DFT results

We ran DFT (r2SCAN) on an O atom (bonded to 1 Ga and 3 Zn; 3.93 Å from the defect) at interstitial H (charge +1; as a hydroxyl; nearest metals Ga at 2.3 Å, Ga at 2.6 Å, In at 2.8 Å, In at 3.1 Å and In at 3.1 Å) in amorphous InGaZnO4 (cooled at 3 K/ps) (remark: such values missed their lab check; a learned potential made the glass) and found that its C_Q (e²qQ/h) of ¹⁷O is -3.29 MHz and its EFG asymmetry parameter η is 0.27.